First-principles data

Crystal, Symmetry, Theory, Result
TbNbO4, C2/c, DFT (r2SCAN), mean on-site interatomic force constant (IFC) for Tb 219 N/m; mean on-site interatomic force constant (IFC) for Nb 602 N/m; mean on-site interatomic force constant (IFC) for O 223 N/m
fcc Ir, Fm-3m, DFT (r2SCAN), mean on-site interatomic force constant (IFC) for Ir 248 N/m
triclinic C10H12O14Y2, P-1, r2SCAN+rVV10, mean on-site interatomic force constant (IFC) for Y 238 N/m; mean on-site interatomic force constant (IFC) for H 237 N/m; mean on-site interatomic force constant (IFC) for C 857 N/m; mean on-site interatomic force constant (IFC) for O 444 N/m
tetragonal In4GeSb2Te, I-42m, r2SCAN+rVV10, mean on-site interatomic force constant (IFC) for In 109 N/m; mean on-site interatomic force constant (IFC) for Ge 150 N/m; mean on-site interatomic force constant (IFC) for Sb 132 N/m; mean on-site interatomic force constant (IFC) for Te 87 N/m
Cs2H6TeO6Cl2, P21/c, DFT (r2SCAN), mean on-site interatomic force constant (IFC) for Cs 29 N/m; mean on-site interatomic force constant (IFC) for H 245 N/m; mean on-site interatomic force constant (IFC) for Te 823 N/m; mean on-site interatomic force constant (IFC) for Cl 39 N/m; mean on-site interatomic force constant (IFC) for O 396 N/m
perovskite sodium manganese trifluoride, -, r2SCAN+U, mean on-site interatomic force constant (IFC) for Na 50 N/m; mean on-site interatomic force constant (IFC) for Mn 176 N/m; mean on-site interatomic force constant (IFC) for F 83 N/m
rhombohedral lanthanum cerium yttrium nitride La4Ce3YN8, R-3m, DFT (r2SCAN), mean on-site interatomic force constant (IFC) for La 138 N/m; mean on-site interatomic force constant (IFC) for Ce 170 N/m; mean on-site interatomic force constant (IFC) for Y 151 N/m; mean on-site interatomic force constant (IFC) for N 69 N/m
brookite titanium dioxide, -, DFT (r2SCAN), mean on-site interatomic force constant (IFC) for Ti 319 N/m; mean on-site interatomic force constant (IFC) for O 214 N/m
Sr2CoNbO6, Fm-3m, r2SCAN+U, mean on-site interatomic force constant (IFC) for Sr 103 N/m; mean on-site interatomic force constant (IFC) for Co 445 N/m; mean on-site interatomic force constant (IFC) for Nb 505 N/m; mean on-site interatomic force constant (IFC) for O 215 N/m
cubic AsTe, Fm-3m, r2SCAN+rVV10, mean on-site interatomic force constant (IFC) for As 50 N/m; mean on-site interatomic force constant (IFC) for Te 65 N/m
orthorhombic strontium rhodium tantalum oxide Sr4RhTaO8, Cmmm, DFT (r2SCAN), mean on-site interatomic force constant (IFC) for Sr 108 N/m; mean on-site interatomic force constant (IFC) for Rh 540 N/m; mean on-site interatomic force constant (IFC) for Ta 558 N/m; mean on-site interatomic force constant (IFC) for O 193 N/m
GaAlO3, Pna21, DFT (r2SCAN), mean on-site interatomic force constant (IFC) for Ga 356 N/m; mean on-site interatomic force constant (IFC) for Al 310 N/m; mean on-site interatomic force constant (IFC) for O 279 N/m